Simulation summary

Calculations on RbAcS$_{2}$ (R-3m) with r2SCAN+rVV10 yield an energy of formation of -2.18 eV per atom.
Calculations on Ac$_{2}$Th$_{2}$O$_{7}$ (Fd-3m) with r2SCAN+rVV10 yield an energy of formation of -3.92 eV per atom.
Calculations on NbOsIrZn (F-43m) with r2SCAN meta-GGA yield an energy of formation of -0.37 eV per atom.
Calculations on Sr$_{2}$Cu$_{2}$MgTiS$_{6}$ (P2$_{1}$/c) with r2SCAN+rVV10 yield an energy of formation of -1.57 eV per atom.